Relaxed structures from a DFT study of Ru at the coincidence interface of Cu(111) with W(110)

They can include metastable forms and reference structures, such as a clean host or a free molecule. Learned potentials proposed many of the starting structures, and made any amorphous part.

A periodic cell (Cu119RuW64), relaxed in r2SCAN with the first 36 atoms held:
184
Lattice="0 8.7579 0 -12.641 0 0 0 0.7303 21.6054" pbc="T T T"
W -0.008 2.207 18.65
W -1.585 4.397 18.65
W -0.008 6.586 18.65
W -1.585 8.776 18.65
W -6.326 2.131 18.687
W -9.49 2.154 18.694
W -3.163 2.186 18.675
W -7.908 4.32 18.687
W -4.744 4.343 18.694
W -11.07 4.376 18.675
W -9.49 6.533 18.694
W -6.326 6.51 18.687
W -3.163 6.565 18.675
W -7.908 8.699 18.687
W -4.744 8.722 18.694
W -11.07 8.755 18.675
Cu -0.149 0.766 20.852
Cu -2.719 0.875 20.915
Cu -7.755 1.314 20.92
Cu -1.443 2.955 20.852
Cu -11.514 3.065 20.915
Cu -6.479 3.503 20.92
Cu -0.149 5.145 20.852
Cu -2.719 5.254 20.915
Cu -7.755 5.693 20.92
Cu -1.443 7.334 20.852
Cu -11.514 7.444 20.915
Cu -6.479 7.882 20.92
Cu -10.264 1.044 20.977
Cu -5.219 1.21 20.967
Cu -3.969 3.233 20.977
Cu -9.015 3.4 20.967
Cu -10.264 5.423 20.977
Cu -5.219 5.589 20.967
Cu -3.969 7.612 20.977
Cu -9.015 7.779 20.967
Cu -0.146 1.714 1.345
Cu -1.418 3.905 1.342
Cu -0.146 6.093 1.344
Cu -1.42 8.284 1.344
Cu -2.694 1.749 1.378
Cu -10.232 1.811 1.415
Cu -7.72 1.9 1.436
Cu -5.233 1.868 1.445
Cu -11.512 3.938 1.375
Cu -3.971 4.002 1.423
Cu -8.967 4.058 1.44
Cu -6.479 4.089 1.441
Cu -2.695 6.129 1.379
Cu -10.23 6.19 1.416
Cu -5.233 6.247 1.445
Cu -7.72 6.278 1.435
Cu -11.509 8.317 1.377
Cu -8.967 8.437 1.439
Cu -3.971 8.379 1.421
Cu -6.48 8.467 1.439
Cu -1.401 1.046 3.409
Cu -11.508 1.062 3.428
Cu -0.136 3.236 3.405
Cu -2.668 3.253 3.431
Cu -11.508 5.442 3.425
Cu -1.401 5.425 3.407
Cu -2.669 7.632 3.436
Cu -0.136 7.615 3.403
Cu -8.973 1.113 3.498
Cu -6.46 1.127 3.523
Cu -3.937 1.09 3.474
Cu -10.24 3.279 3.462
Cu -7.714 3.316 3.521
Cu -5.203 3.305 3.511
Cu -8.971 5.493 3.502
Cu -6.461 5.508 3.526
Cu -3.939 5.471 3.478
Cu -10.238 7.657 3.466
Cu -7.714 7.694 3.518
Cu -5.203 7.684 3.51
Cu -2.64 0.337 5.495
Cu -0.12 0.321 5.471
Cu -10.235 0.353 5.524
Cu -11.503 2.522 5.486
Cu -1.375 2.513 5.469
Cu -3.903 2.552 5.529
Cu -10.236 4.732 5.521
Cu -2.639 4.717 5.491
Cu -0.119 4.703 5.467
Cu -11.502 6.9 5.486
Cu -3.909 6.933 5.537
Cu -1.376 6.891 5.47
Cu -7.702 0.396 5.591
Cu -5.174 0.387 5.575
Cu -8.971 2.567 5.559
Cu -6.439 2.586 5.601
Cu -7.698 4.773 5.594
Cu -5.178 4.765 5.577
Cu -8.965 6.947 5.567
Cu -6.439 6.974 5.602
Cu -0.112 1.74 7.55
Cu -2.594 1.784 7.542
Cu -1.348 3.94 7.538
Cu -11.511 3.954 7.548
Cu -0.111 6.118 7.549
Cu -2.6 6.168 7.546
Cu -11.51 8.33 7.548
Cu -1.35 8.316 7.542
Cu -10.257 1.811 7.568
Cu -5.135 1.893 7.636
Cu -3.861 4.035 7.58
Cu -8.978 4.061 7.611
Cu -10.249 6.193 7.571
Cu -5.15 6.267 7.634
Cu -8.97 8.439 7.62
Cu -3.873 8.41 7.592
Cu -7.706 1.906 7.656
Cu -6.42 4.089 7.681
Cu -7.693 6.282 7.657
Cu -6.422 8.503 7.69
Cu -11.48 0.937 9.642
Cu -3.803 1.174 9.632
Cu -2.581 3.207 9.61
Cu -10.242 3.289 9.62
Cu -11.481 5.318 9.638
Cu -3.826 5.59 9.642
Cu -2.585 7.585 9.617
Cu -10.244 7.661 9.62
Cu -1.339 0.884 9.663
Cu -9.015 1.255 9.672
Cu -0.087 3.044 9.68
Cu -5.051 3.586 9.719
Cu -1.345 5.266 9.657
Cu -8.998 5.658 9.687
Cu -0.089 7.425 9.675
Cu -7.722 7.923 9.744
Cu -5.095 7.882 9.71
Cu -7.749 3.629 9.756
Cu -6.398 5.786 9.763
Ru -6.394 1.487 9.937
W -7.928 2.132 11.945
W -4.743 2.141 11.93
W -11.058 2.188 11.91
W -1.599 2.203 11.909
W -9.499 4.346 11.929
W -3.166 4.36 11.909
W -0.008 4.4 11.913
W -4.758 6.51 11.938
W -11.066 6.57 11.908
W -1.591 6.582 11.907
W -9.484 8.719 11.922
W -3.173 8.739 11.913
W -0.007 8.773 11.917
W -6.333 4.301 11.96
W -7.901 6.495 11.956
W -6.333 8.671 11.957
W -6.328 2.135 14.181
W -9.497 2.161 14.179
W -3.164 2.172 14.166
W -0.009 2.188 14.156
W -7.911 4.332 14.186
W -4.748 4.339 14.176
W -11.07 4.367 14.163
W -1.589 4.374 14.155
W -9.49 6.538 14.174
W -6.329 6.52 14.193
W -3.17 6.546 14.162
W -0.008 6.566 14.156
W -11.069 8.746 14.16
W -7.917 8.716 14.187
W -4.742 8.722 14.179
W -1.589 8.754 14.153
W -7.911 2.147 16.449
W -11.067 2.176 16.428
W -4.745 2.159 16.444
W -1.588 2.187 16.417
W -6.327 4.333 16.446
W -9.488 4.35 16.442
W -3.168 4.365 16.431
W -0.006 4.378 16.419
W -7.909 6.524 16.446
W -4.747 6.536 16.441
W -11.067 6.556 16.428
W -1.589 6.566 16.417
W -9.49 8.727 16.441
W -6.327 8.715 16.448
W -3.168 8.742 16.43
W -0.006 8.756 16.419

A periodic cell (Cu119RuW64), relaxed in r2SCAN with the first 36 atoms held:
184
Lattice="0 8.7579 0 -12.641 0 0 0 0.7303 21.6054" pbc="T T T"
W -0.008 2.207 18.65
W -1.585 4.397 18.65
W -0.008 6.586 18.65
W -1.585 8.776 18.65
W -6.326 2.131 18.687
W -9.49 2.154 18.694
W -3.163 2.186 18.675
W -7.908 4.32 18.687
W -4.744 4.343 18.694
W -11.07 4.376 18.675
W -9.49 6.533 18.694
W -6.326 6.51 18.687
W -3.163 6.565 18.675
W -7.908 8.699 18.687
W -4.744 8.722 18.694
W -11.07 8.755 18.675
Cu -0.149 0.766 20.852
Cu -2.719 0.875 20.915
Cu -7.755 1.314 20.92
Cu -1.443 2.955 20.852
Cu -11.514 3.065 20.915
Cu -6.479 3.503 20.92
Cu -0.149 5.145 20.852
Cu -2.719 5.254 20.915
Cu -7.755 5.693 20.92
Cu -1.443 7.334 20.852
Cu -11.514 7.444 20.915
Cu -6.479 7.882 20.92
Cu -10.264 1.044 20.977
Cu -5.219 1.21 20.967
Cu -3.969 3.233 20.977
Cu -9.015 3.4 20.967
Cu -10.264 5.423 20.977
Cu -5.219 5.589 20.967
Cu -3.969 7.612 20.977
Cu -9.015 7.779 20.967
Cu -0.128 1.713 1.343
Cu -1.4 3.905 1.345
Cu -0.126 6.093 1.342
Cu -1.401 8.285 1.345
Cu -10.209 1.808 1.411
Cu -2.674 1.751 1.383
Cu -7.695 1.898 1.433
Cu -5.209 1.868 1.449
Cu -11.49 3.935 1.376
Cu -3.949 4.002 1.425
Cu -8.944 4.057 1.433
Cu -6.455 4.089 1.441
Cu -2.674 6.131 1.383
Cu -10.21 6.188 1.41
Cu -7.695 6.278 1.435
Cu -11.491 8.314 1.375
Cu -8.943 8.436 1.433
Cu -3.949 8.382 1.425
Cu -6.455 8.467 1.44
Cu -5.209 6.248 1.451
Cu -1.362 1.046 3.412
Cu -11.468 1.062 3.42
Cu -0.097 3.235 3.406
Cu -2.629 3.254 3.439
Cu -11.469 5.441 3.421
Cu -1.361 5.425 3.408
Cu -2.631 7.635 3.441
Cu -0.096 7.614 3.403
Cu -8.931 1.111 3.493
Cu -6.418 1.126 3.522
Cu -3.897 1.094 3.483
Cu -10.198 3.275 3.459
Cu -7.673 3.313 3.512
Cu -5.16 3.307 3.516
Cu -8.933 5.49 3.49
Cu -6.417 5.506 3.526
Cu -3.897 5.471 3.484
Cu -10.197 7.655 3.456
Cu -7.672 7.694 3.516
Cu -5.161 7.687 3.517
Cu -10.178 0.347 5.513
Cu -2.584 0.343 5.503
Cu -0.056 0.321 5.467
Cu -11.442 2.518 5.486
Cu -1.318 2.511 5.474
Cu -3.848 2.559 5.547
Cu -10.18 4.727 5.514
Cu -2.579 4.72 5.497
Cu -0.056 4.7 5.466
Cu -11.44 6.899 5.481
Cu -3.852 6.936 5.546
Cu -1.315 6.894 5.468
Cu -7.64 0.391 5.588
Cu -5.117 0.398 5.587
Cu -8.909 2.56 5.554
Cu -6.38 2.589 5.593
Cu -7.646 4.769 5.58
Cu -5.115 4.767 5.589
Cu -8.909 6.939 5.553
Cu -6.376 6.966 5.599
Cu -0.026 1.738 7.549
Cu -1.261 3.945 7.527
Cu -0.021 6.12 7.543
Cu -2.512 6.188 7.542
Cu -1.266 8.333 7.531
Cu -10.174 1.791 7.566
Cu -2.529 1.802 7.559
Cu -7.623 1.899 7.645
Cu -11.426 3.941 7.556
Cu -8.91 4.04 7.599
Cu -3.784 4.053 7.608
Cu -10.174 6.173 7.567
Cu -7.625 6.274 7.641
Cu -11.424 8.318 7.553
Cu -8.9 8.42 7.602
Cu -3.802 8.426 7.598
Cu -5.078 1.923 7.666
Cu -6.357 4.1 7.665
Cu -5.072 6.268 7.66
Cu -6.345 8.478 7.667
Cu -1.238 0.931 9.642
Cu -8.891 1.188 9.65
Cu -10.124 3.213 9.632
Cu -2.444 3.25 9.608
Cu -1.225 5.306 9.626
Cu -10.13 7.595 9.627
Cu -2.477 7.678 9.607
Cu -11.372 0.893 9.658
Cu -3.748 1.232 9.655
Cu -12.616 3.041 9.682
Cu -7.646 3.529 9.72
Cu -11.366 5.271 9.664
Cu -8.89 5.582 9.656
Cu -3.683 5.685 9.659
Cu -12.626 7.423 9.673
Cu -7.633 7.913 9.733
Cu -5.016 7.934 9.736
Cu -6.347 1.37 9.754
Cu -6.357 5.837 9.775
Ru -5.009 3.632 9.914
W -7.924 2.134 11.939
W -4.778 2.113 11.94
W -11.084 2.194 11.916
W -1.606 2.19 11.915
W -3.187 4.345 11.913
W -9.5 4.359 11.924
W -0.035 4.398 11.913
W -4.778 6.498 11.947
W -11.089 6.579 11.914
W -1.611 6.563 11.897
W -9.505 8.741 11.918
W -3.196 8.721 11.913
W -0.028 8.775 11.911
W -6.381 4.321 11.96
W -7.943 6.521 11.953
W -6.346 8.678 11.964
W -6.349 2.146 14.19
W -9.505 2.165 14.171
W -3.177 2.162 14.168
W -0.021 2.188 14.154
W -7.933 4.341 14.193
W -4.76 4.329 14.175
W -11.085 4.37 14.163
W -1.599 4.372 14.158
W -9.505 6.545 14.174
W -6.344 6.519 14.191
W -3.183 6.54 14.161
W -0.022 6.566 14.155
W -11.082 8.749 14.163
W -7.925 8.719 14.184
W -4.762 8.716 14.184
W -1.604 8.744 14.152
W -7.918 2.147 16.447
W -11.075 2.177 16.429
W -4.754 2.156 16.445
W -1.596 2.184 16.418
W -9.497 4.351 16.441
W -3.174 4.363 16.432
W -0.014 4.376 16.417
W -7.917 6.528 16.448
W -4.754 6.533 16.442
W -11.075 6.558 16.429
W -1.596 6.565 16.419
W -9.497 8.731 16.439
W -6.335 8.714 16.447
W -3.176 8.739 16.43
W -0.016 8.756 16.416
W -6.336 4.335 16.451

A periodic cell (Cu119RuW64), relaxed in r2SCAN with the first 36 atoms held:
184
Lattice="0 8.7579 0 -12.641 0 0 0 0.7303 21.6054" pbc="T T T"
W -0.008 2.207 18.65
W -1.585 4.397 18.65
W -0.008 6.586 18.65
W -1.585 8.776 18.65
W -6.326 2.131 18.687
W -9.49 2.154 18.694
W -3.163 2.186 18.675
W -7.908 4.32 18.687
W -4.744 4.343 18.694
W -11.07 4.376 18.675
W -9.49 6.533 18.694
W -6.326 6.51 18.687
W -3.163 6.565 18.675
W -7.908 8.699 18.687
W -4.744 8.722 18.694
W -11.07 8.755 18.675
Cu -0.149 0.766 20.852
Cu -2.719 0.875 20.915
Cu -7.755 1.314 20.92
Cu -1.443 2.955 20.852
Cu -11.514 3.065 20.915
Cu -6.479 3.503 20.92
Cu -0.149 5.145 20.852
Cu -2.719 5.254 20.915
Cu -7.755 5.693 20.92
Cu -1.443 7.334 20.852
Cu -11.514 7.444 20.915
Cu -6.479 7.882 20.92
Cu -10.264 1.044 20.977
Cu -5.219 1.21 20.967
Cu -3.969 3.233 20.977
Cu -9.015 3.4 20.967
Cu -10.264 5.423 20.977
Cu -5.219 5.589 20.967
Cu -3.969 7.612 20.977
Cu -9.015 7.779 20.967
Cu -0.167 1.697 1.349
Cu -1.438 3.886 1.345
Cu -0.166 6.077 1.348
Cu -1.438 8.265 1.348
Cu -2.711 1.728 1.38
Cu -10.257 1.792 1.421
Cu -5.254 1.846 1.439
Cu -7.746 1.878 1.433
Cu -11.534 3.92 1.381
Cu -8.994 4.037 1.441
Cu -3.99 3.978 1.417
Cu -6.503 4.066 1.433
Cu -2.712 6.109 1.379
Cu -10.257 6.171 1.42
Cu -5.254 6.224 1.439
Cu -7.745 6.256 1.432
Cu -11.533 8.3 1.382
Cu -8.992 8.417 1.441
Cu -6.504 8.445 1.432
Cu -3.99 8.358 1.418
Cu -11.557 1.027 3.44
Cu -1.439 1.01 3.424
Cu -2.703 3.214 3.437
Cu -0.18 3.2 3.417
Cu -11.555 5.407 3.435
Cu -1.439 5.388 3.415
Cu -2.705 7.595 3.439
Cu -0.179 7.581 3.421
Cu -3.971 1.049 3.471
Cu -9.02 1.076 3.499
Cu -6.501 1.086 3.507
Cu -10.287 3.243 3.471
Cu -7.759 3.276 3.508
Cu -5.239 3.263 3.497
Cu -3.973 5.428 3.467
Cu -9.019 5.456 3.498
Cu -6.501 5.465 3.508
Cu -10.285 7.622 3.469
Cu -5.241 7.642 3.495
Cu -7.758 7.655 3.51
Cu -10.305 0.304 5.529
Cu -2.693 0.277 5.512
Cu -0.189 0.267 5.505
Cu -11.572 2.466 5.505
Cu -3.957 2.486 5.525
Cu -1.439 2.454 5.501
Cu -0.185 4.644 5.49
Cu -10.302 4.686 5.525
Cu -2.696 4.653 5.498
Cu -11.568 6.848 5.502
Cu -1.439 6.83 5.491
Cu -3.96 6.867 5.521
Cu -7.766 0.347 5.57
Cu -5.229 0.325 5.551
Cu -9.035 2.522 5.556
Cu -6.499 2.534 5.569
Cu -7.765 4.725 5.571
Cu -5.229 4.706 5.552
Cu -9.034 6.901 5.558
Cu -6.498 6.913 5.572
Cu -2.686 1.682 7.594
Cu -0.206 1.659 7.606
Cu -10.325 1.76 7.574
Cu -5.228 1.807 7.595
Cu -7.775 1.86 7.626
Cu -1.442 3.85 7.582
Cu -11.587 3.889 7.56
Cu -3.952 3.925 7.572
Cu -9.047 4.016 7.603
Cu -6.502 4.042 7.625
Cu -0.196 6.036 7.575
Cu -10.323 6.141 7.577
Cu -2.694 6.056 7.567
Cu -7.773 6.237 7.631
Cu -5.226 6.188 7.6
Cu -1.446 8.208 7.594
Cu -11.592 8.266 7.569
Cu -3.952 8.308 7.574
Cu -9.047 8.396 7.606
Cu -6.507 8.424 7.624
Cu -11.497 0.909 9.643
Cu -4.052 1.018 9.625
Cu -10.275 3.257 9.622
Cu -11.524 5.269 9.649
Cu -4.023 5.363 9.627
Cu -10.273 7.628 9.623
Cu -5.272 7.741 9.649
Cu -9.032 1.233 9.682
Cu -6.518 1.306 9.719
Cu -0.153 3.017 9.691
Cu -2.758 3.067 9.66
Cu -5.264 3.364 9.657
Cu -7.778 3.517 9.729
Cu -1.47 5.165 9.709
Cu -9.035 5.607 9.678
Cu -6.513 5.682 9.719
Cu -0.132 7.317 9.702
Cu -2.802 7.38 9.665
Cu -7.78 7.896 9.735
Ru -1.465 0.721 9.896
W -7.887 2.136 11.95
W -11.048 2.189 11.91
W -4.729 2.167 11.927
W -1.566 2.236 11.926
W -9.467 4.337 11.924
W -6.307 4.326 11.94
W -12.633 4.413 11.926
W -3.142 4.395 11.918
W -7.885 6.508 11.946
W -4.728 6.546 11.915
W -11.036 6.561 11.914
W -1.565 6.605 11.932
W -9.475 8.72 11.927
W -6.299 8.704 11.94
W -12.607 8.772 11.919
W -3.155 8.767 11.914
W -12.626 2.192 14.164
W -9.473 2.162 14.172
W -6.313 2.154 14.177
W -3.161 2.185 14.168
W -7.894 4.342 14.181
W -11.053 4.371 14.165
W -4.732 4.36 14.17
W -1.573 4.385 14.168
W -9.473 6.542 14.173
W -6.313 6.532 14.178
W -12.633 6.575 14.164
W -3.154 6.566 14.164
W -11.047 8.747 14.171
W -7.893 8.721 14.18
W -4.737 8.734 14.174
W -1.574 8.773 14.158
W -11.057 2.181 16.431
W -7.899 2.151 16.445
W -4.739 2.167 16.441
W -1.58 2.193 16.423
W -6.318 4.342 16.444
W -12.638 4.382 16.42
W -9.479 4.353 16.438
W -3.16 4.373 16.431
W -7.9 6.53 16.446
W -4.739 6.544 16.441
W -11.058 6.558 16.431
W -1.58 6.574 16.42
W -9.479 8.732 16.44
W -6.318 8.722 16.444
W -12.636 8.761 16.423
W -3.162 8.75 16.433

A periodic cell (Cu119RuW64), relaxed in r2SCAN with the first 36 atoms held:
184
Lattice="0 8.7579 0 -12.641 0 0 0 0.7303 21.6054" pbc="T T T"
W -0.008 2.207 18.65
W -1.585 4.397 18.65
W -0.008 6.586 18.65
W -1.585 8.776 18.65
W -6.326 2.131 18.687
W -9.49 2.154 18.694
W -3.163 2.186 18.675
W -7.908 4.32 18.687
W -4.744 4.343 18.694
W -11.07 4.376 18.675
W -9.49 6.533 18.694
W -6.326 6.51 18.687
W -3.163 6.565 18.675
W -7.908 8.699 18.687
W -4.744 8.722 18.694
W -11.07 8.755 18.675
Cu -0.149 0.766 20.852
Cu -2.719 0.875 20.915
Cu -7.755 1.314 20.92
Cu -1.443 2.955 20.852
Cu -11.514 3.065 20.915
Cu -6.479 3.503 20.92
Cu -0.149 5.145 20.852
Cu -2.719 5.254 20.915
Cu -7.755 5.693 20.92
Cu -1.443 7.334 20.852
Cu -11.514 7.444 20.915
Cu -6.479 7.882 20.92
Cu -10.264 1.044 20.977
Cu -5.219 1.21 20.967
Cu -3.969 3.233 20.977
Cu -9.015 3.4 20.967
Cu -10.264 5.423 20.977
Cu -5.219 5.589 20.967
Cu -3.969 7.612 20.977
Cu -9.015 7.779 20.967
Cu -0.181 1.7 1.35
Cu -1.452 3.888 1.348
Cu -0.181 6.079 1.348
Cu -1.452 8.268 1.347
Cu -2.726 1.73 1.38
Cu -10.271 1.794 1.421
Cu -5.271 1.847 1.436
Cu -7.763 1.879 1.434
Cu -11.549 3.922 1.384
Cu -9.011 4.039 1.444
Cu -4.004 3.979 1.416
Cu -6.52 4.067 1.431
Cu -2.727 6.109 1.377
Cu -10.273 6.173 1.422
Cu -5.27 6.225 1.436
Cu -7.762 6.258 1.434
Cu -11.549 8.302 1.382
Cu -9.009 8.418 1.441
Cu -6.519 8.446 1.431
Cu -4.006 8.359 1.415
Cu -11.582 1.032 3.437
Cu -1.469 1.016 3.422
Cu -2.733 3.217 3.44
Cu -0.21 3.204 3.422
Cu -11.584 5.411 3.438
Cu -1.469 5.392 3.419
Cu -2.734 7.595 3.432
Cu -0.208 7.584 3.417
Cu -9.048 1.08 3.502
Cu -6.531 1.087 3.505
Cu -4.002 1.052 3.467
Cu -10.316 3.247 3.474
Cu -7.787 3.279 3.509
Cu -5.268 3.262 3.494
Cu -4 5.428 3.466
Cu -9.049 5.46 3.501
Cu -6.531 5.466 3.507
Cu -10.313 7.628 3.471
Cu -5.269 7.641 3.492
Cu -7.787 7.658 3.51
Cu -10.344 0.316 5.531
Cu -5.27 0.322 5.544
Cu -2.738 0.275 5.498
Cu -0.229 0.274 5.492
Cu -11.614 2.476 5.505
Cu -4 2.486 5.527
Cu -1.487 2.46 5.51
Cu -0.233 4.649 5.497
Cu -10.347 4.695 5.531
Cu -5.269 4.7 5.547
Cu -2.737 4.655 5.51
Cu -1.483 6.837 5.491
Cu -11.609 6.859 5.497
Cu -4.002 6.862 5.515
Cu -7.807 0.351 5.572
Cu -9.077 2.529 5.559
Cu -6.542 2.533 5.565
Cu -7.809 4.73 5.571
Cu -9.074 6.909 5.559
Cu -6.54 6.913 5.57
Cu -2.756 1.662 7.587
Cu -0.263 1.675 7.579
Cu -10.378 1.785 7.583
Cu -5.283 1.796 7.588
Cu -7.834 1.867 7.629
Cu -1.51 3.848 7.622
Cu -11.647 3.907 7.56
Cu -4.003 3.915 7.587
Cu -9.102 4.033 7.611
Cu -6.56 4.035 7.614
Cu -2.745 6.062 7.575
Cu -0.252 6.061 7.562
Cu -10.376 6.165 7.577
Cu -7.826 6.243 7.632
Cu -5.279 6.163 7.591
Cu -1.501 8.228 7.583
Cu -11.643 8.291 7.56
Cu -4.009 8.284 7.565
Cu -9.099 8.411 7.613
Cu -6.555 8.419 7.62
Cu -11.597 0.94 9.633
Cu -4.14 0.916 9.621
Cu -10.355 3.311 9.638
Cu -5.372 3.339 9.64
Cu -11.598 5.335 9.622
Cu -4.074 5.355 9.625
Cu -10.355 7.685 9.633
Cu -5.342 7.667 9.635
Cu -1.498 0.737 9.721
Cu -9.114 1.27 9.7
Cu -6.597 1.276 9.694
Cu -0.192 3.011 9.685
Cu -7.854 3.524 9.736
Cu -1.496 5.203 9.7
Cu -9.111 5.648 9.694
Cu -6.586 5.649 9.709
Cu -2.818 7.409 9.68
Cu -0.22 7.392 9.687
Cu -7.848 7.902 9.733
Ru -2.809 2.97 9.864
W -7.866 2.129 11.948
W -11.037 2.174 11.917
W -4.716 2.179 11.919
W -1.52 2.203 11.933
W -9.453 4.337 11.935
W -6.3 4.335 11.949
W -12.615 4.397 11.913
W -3.133 4.406 11.915
W -11.034 6.547 11.909
W -7.874 6.513 11.946
W -4.709 6.555 11.914
W -1.555 6.608 11.934
W -9.451 8.71 11.932
W -6.286 8.718 11.926
W -12.598 8.768 11.924
W -3.127 8.784 11.922
W -12.614 2.188 14.173
W -9.462 2.16 14.175
W -6.305 2.154 14.18
W -3.147 2.196 14.163
W -7.884 4.34 14.18
W -11.042 4.366 14.164
W -4.73 4.364 14.175
W -1.558 4.381 14.165
W -9.464 6.539 14.175
W -6.301 6.54 14.175
W -12.623 6.569 14.162
W -3.144 6.566 14.168
W -11.041 8.742 14.167
W -7.883 8.719 14.18
W -4.722 8.742 14.167
W -1.564 8.765 14.167
W -11.051 2.178 16.431
W -7.893 2.152 16.444
W -4.735 2.166 16.442
W -1.573 2.193 16.424
W -6.312 4.344 16.444
W -12.632 4.381 16.422
W -9.473 4.352 16.442
W -3.156 4.372 16.432
W -7.893 6.53 16.444
W -4.733 6.548 16.441
W -11.052 6.558 16.429
W -1.575 6.571 16.42
W -9.473 8.73 16.442
W -6.312 8.721 16.444
W -12.633 8.758 16.423
W -3.156 8.753 16.428

A periodic cell (Cu119RuW64), relaxed in r2SCAN with the first 36 atoms held:
184
Lattice="0 8.7579 0 -12.641 0 0 0 0.7303 21.6054" pbc="T T T"
W -0.008 2.207 18.65
W -1.585 4.397 18.65
W -0.008 6.586 18.65
W -1.585 8.776 18.65
W -6.326 2.131 18.687
W -9.49 2.154 18.694
W -3.163 2.186 18.675
W -7.908 4.32 18.687
W -4.744 4.343 18.694
W -11.07 4.376 18.675
W -9.49 6.533 18.694
W -6.326 6.51 18.687
W -3.163 6.565 18.675
W -7.908 8.699 18.687
W -4.744 8.722 18.694
W -11.07 8.755 18.675
Cu -0.149 0.766 20.852
Cu -2.719 0.875 20.915
Cu -7.755 1.314 20.92
Cu -1.443 2.955 20.852
Cu -11.514 3.065 20.915
Cu -6.479 3.503 20.92
Cu -0.149 5.145 20.852
Cu -2.719 5.254 20.915
Cu -7.755 5.693 20.92
Cu -1.443 7.334 20.852
Cu -11.514 7.444 20.915
Cu -6.479 7.882 20.92
Cu -10.264 1.044 20.977
Cu -5.219 1.21 20.967
Cu -3.969 3.233 20.977
Cu -9.015 3.4 20.967
Cu -10.264 5.423 20.977
Cu -5.219 5.589 20.967
Cu -3.969 7.612 20.977
Cu -9.015 7.779 20.967
Cu -0.16 1.707 1.347
Cu -1.432 3.898 1.346
Cu -0.16 6.087 1.346
Cu -1.431 8.277 1.347
Cu -2.706 1.74 1.379
Cu -10.248 1.803 1.419
Cu -7.736 1.889 1.433
Cu -5.246 1.858 1.44
Cu -11.526 3.931 1.379
Cu -8.984 4.048 1.437
Cu -3.983 3.99 1.417
Cu -6.494 4.078 1.437
Cu -2.706 6.12 1.378
Cu -10.246 6.182 1.415
Cu -5.248 6.237 1.438
Cu -7.736 6.267 1.433
Cu -11.525 8.309 1.378
Cu -8.984 8.428 1.439
Cu -3.983 8.369 1.418
Cu -6.495 8.457 1.433
Cu -11.54 1.048 3.433
Cu -1.428 1.03 3.418
Cu -2.693 3.234 3.436
Cu -0.165 3.221 3.412
Cu -11.535 5.429 3.427
Cu -1.427 5.411 3.413
Cu -2.692 7.616 3.437
Cu -0.163 7.601 3.412
Cu -9.004 1.097 3.498
Cu -6.487 1.107 3.511
Cu -3.959 1.07 3.471
Cu -10.269 3.264 3.467
Cu -7.745 3.297 3.511
Cu -5.225 3.282 3.502
Cu -3.962 5.45 3.466
Cu -9.002 5.475 3.496
Cu -6.487 5.487 3.514
Cu -10.269 7.642 3.466
Cu -7.743 7.677 3.51
Cu -5.227 7.663 3.497
Cu -10.283 0.333 5.524
Cu -2.678 0.308 5.51
Cu -0.166 0.295 5.486
Cu -11.546 2.5 5.493
Cu -3.94 2.514 5.534
Cu -1.419 2.484 5.488
Cu -10.278 4.714 5.523
Cu -2.678 4.686 5.492
Cu -0.158 4.68 5.473
Cu -11.544 6.88 5.494
Cu -3.942 6.9 5.521
Cu -1.417 6.867 5.485
Cu -7.747 0.376 5.572
Cu -5.211 0.356 5.556
Cu -9.014 2.55 5.559
Cu -6.481 2.561 5.575
Cu -5.211 4.731 5.556
Cu -7.743 4.752 5.581
Cu -9.011 6.927 5.556
Cu -6.478 6.943 5.575
Cu -1.393 3.913 7.541
Cu -2.655 1.733 7.589
Cu -0.163 1.706 7.561
Cu -10.3 1.796 7.576
Cu -5.206 1.844 7.613
Cu -7.756 1.888 7.635
Cu -11.556 3.929 7.553
Cu -9.02 4.047 7.613
Cu -3.918 3.972 7.574
Cu -6.475 4.061 7.643
Cu -2.659 6.115 7.554
Cu -0.161 6.095 7.561
Cu -10.294 6.174 7.574
Cu -5.203 6.212 7.596
Cu -7.743 6.267 7.64
Cu -11.561 8.307 7.561
Cu -1.416 8.274 7.576
Cu -9.026 8.424 7.607
Cu -3.936 8.355 7.587
Cu -6.486 8.461 7.625
Cu -11.51 0.927 9.647
Cu -2.624 3.167 9.605
Cu -10.268 3.275 9.627
Cu -11.512 5.305 9.637
Cu -3.942 5.458 9.614
Cu -2.694 7.478 9.65
Cu -10.27 7.656 9.626
Cu -5.264 7.752 9.63
Cu -1.369 0.812 9.691
Cu -9.025 1.249 9.685
Cu -6.511 1.369 9.735
Cu -0.122 3.03 9.675
Cu -5.192 3.443 9.684
Cu -7.766 3.546 9.748
Cu -1.407 5.242 9.676
Cu -9.026 5.63 9.681
Cu -6.48 5.687 9.729
Cu -0.129 7.393 9.697
Cu -7.767 7.91 9.728
Ru -3.94 1.077 9.819
W -11.056 2.187 11.915
W -4.768 2.16 11.944
W -1.574 2.204 11.912
W -9.478 4.346 11.926
W -12.638 4.388 11.912
W -3.159 4.373 11.904
W -7.888 6.517 11.943
W -4.733 6.532 11.914
W -11.051 6.56 11.908
W -1.565 6.584 11.927
W -9.47 8.716 11.928
W -6.312 8.705 11.937
W -3.121 8.749 11.929
W -12.623 8.771 11.934
W -7.904 2.137 11.961
W -6.324 4.323 11.957
W -12.637 2.192 14.162
W -9.483 2.161 14.175
W -6.327 2.153 14.194
W -3.157 2.171 14.165
W -7.901 4.343 14.184
W -11.059 4.367 14.164
W -4.738 4.354 14.176
W -1.581 4.375 14.154
W -9.478 6.541 14.173
W -6.316 6.532 14.176
W -12.637 6.563 14.161
W -3.161 6.553 14.166
W -11.055 8.746 14.165
W -7.9 8.717 14.183
W -4.742 8.734 14.174
W -1.57 8.754 14.172
W -11.061 2.178 16.43
W -7.903 2.15 16.447
W -4.743 2.162 16.443
W -1.582 2.192 16.422
W -6.321 4.342 16.447
W -9.483 4.351 16.441
W -3.163 4.366 16.428
W -0.001 4.38 16.42
W -7.902 6.528 16.445
W -4.741 6.541 16.44
W -11.062 6.557 16.43
W -1.584 6.566 16.421
W -9.481 8.73 16.441
W -6.322 8.716 16.448
W -3.162 8.746 16.432
W 0 8.756 16.421
